Simulation summary

cubic barium molybdenum oxide (BaMoO$_3$) (space group Pm$\bar{3}$m) (on the lattice of BaBiO3) was studied in PBEsol, where its density of states within about 0.2 eV of the Fermi level equals 0.561 states/eV per atom. TaMoSe4 (space group P-6m2) (+3% uniaxial strain along [11-20], other dimensions held) was studied in PBE+D3(BJ), where its density of states within about 0.2 eV of the Fermi level equals 0.436 states/eV per atom. IrRhAl2 (space group P4/mmm) (-1% biaxial strain in the (001) plane) was studied in r2SCAN, where its density of states within about 0.2 eV of the Fermi level equals 0.298 states/eV per atom, its mean Fermi velocity equals 4.336 10⁵ m/s, its energy relative to the unstrained cell equals 3.188 meV/atom and its mean in-plane stress, positive in tension equals -3.612 GPa. Within PBEsol, trigonal Ta-W-Co compound TaWCo (space group P3m1) (on the lattice of TaWMo) is found to have a density of states within about 0.2 eV of the Fermi level of 1.553 states/eV per atom, a mean Fermi velocity of 1.966 10⁵ m/s, a spin polarisation near the Fermi level of 10.70 % and a largest spin moment on one atom of 0.847 μB. Within r2SCAN, half-Heusler MgCuBi is found to have a density of states within about 0.2 eV of the Fermi level of 0.155 states/eV per atom and a mean Fermi velocity of 7.434 10⁵ m/s. Within WC, orthorhombic lead platinum oxide (PbPt$_2$O$_3$) (space group Cmmm) is found to have a density of states within about 0.2 eV of the Fermi level of 0.479 states/eV per atom. Within PBE, tetragonal Ta-Ru-Co-Al compound TaRuCoAl (space group P4mm) (at 6 GPa) is found to have a density of states within about 0.2 eV of the Fermi level of 0.567 states/eV per atom and a mean Fermi velocity of 3.377 10⁵ m/s. Within revPBE, KGeAsBr2 (space group P-6m2, hexagonal) (at 1.5 GPa) is found to have a density of states within about 0.2 eV of the Fermi level of 1.231 states/eV per atom. Within LDA+U, tetragonal ytterbium tin tungsten oxide (YbSnWO$_6$) (space group P4mm) (remark: doubtful) is found to have a density of states within about 0.2 eV of the Fermi level of 0.044 states/eV per atom. tetragonal Ru$_2$GeSi (space group P4/mmm) (-2% biaxial strain in the (110) plane) was studied in PBE, where its density of states within about 0.2 eV of the Fermi level equals 0.155 states/eV per atom, its energy relative to the unstrained cell equals 12.62 meV/atom and its mean in-plane stress, positive in tension equals -7.948 GPa. Within PBE+D3(BJ), rhombohedral InGaAsSb (space group R3m) is found to have a density of states within about 0.2 eV of the Fermi level of 0.111 states/eV per atom. CaRuO2Se (space group P4/mmm) (at 15 GPa) was studied in LAK, where its density of states within about 0.2 eV of the Fermi level equals 0.600 states/eV per atom and its spin polarisation near the Fermi level equals 30.17 %. tetragonal Fe-Pt-Co compound Fe$_2$Pt$_2$Co$_3$ (space group I4/mmm) (+1.5% biaxial strain in the (100) plane) was studied in PBE, where its density of states within about 0.2 eV of the Fermi level equals 1.076 states/eV per atom, its spin polarisation near the Fermi level equals -67.70 %, its largest spin moment on one atom equals 2.792 μB, its energy relative to the unstrained cell equals 6.121 meV/atom and its mean in-plane stress, positive in tension equals 5.262 GPa. AgCuSnBi (space group Pmm2) was studied in WC, where its density of states within about 0.2 eV of the Fermi level equals 0.423 states/eV per atom. tetragonal Ti-W-Al compound TiWAl$_2$ (space group P4/mmm) was studied in PW91 (remark: doubtful), where its density of states within about 0.2 eV of the Fermi level equals 0.738 states/eV per atom and its mean Fermi velocity equals 3.095 10⁵ m/s. tetragonal CaN$_2$ (calcium pernitride) (space group I4/mmm) was studied in rev-vdW-DF2, where its density of states within about 0.2 eV of the Fermi level equals 0.455 states/eV per atom and its mean Fermi velocity equals 5.372 10⁵ m/s.